| compound | space group | theory | remark | result |
|---|---|---|---|---|
| Mg2ZnIn | P4/mmm | r2SCAN | - | unscreened Drude plasma frequency ħω_p 9.57 eV; minimum unscreened ħω_p over polarizations 9.34 eV; energy of the lowest plasmon mode 11.57 eV; plasmonic FOM (−Re ε/Im ε) at 633 nm 0.90; solar absorptivity of the opaque material 14 %; visible light transmission (VLT) through a 10 nm film 15 % |
| K3Ho2ScTe6 | C2/m | HSE06 | 4f levels left out | computed Eg (direct) 2.55 eV; computed band gap with SOC 1.49 eV; computed minimum vertical band gap in the presence of SOC 2.25 eV |